Calculated properties

reconstructed bare β-Si3N4(0001), recoil ejection of Si from the surface, kick along the outward normal to the Si atom, which has 3 Si-N bonds to the surface and lies 0.66 Å below the highest atom, 1.50 nm² cell at 0 K, one trajectory after a recoil of 17.81 eV, the departing fragment being the kicked atoms with any ligands that hung on them, less any that have broken away by r2SCAN molecular dynamics → kinetic energy of the departing fragment along the normal (at 44.06 fs) 3.09 eV, kinetic energy of the departing fragment along the normal (at 58.09 fs) 0.87 eV, kinetic energy of the departing fragment along the normal (at 76.22 fs) 3.44 eV, kinetic energy of the departing fragment along the normal (at 87.84 fs) 1.34 eV
gas-phase dissociation Mg(NH2)(NEt2) → Mg(NH2) + NEt2 by CCSD(T)//ωB97X-D3(BJ) (remark: not checked against measurements) → bond dissociation energy at 0 K 3.14 eV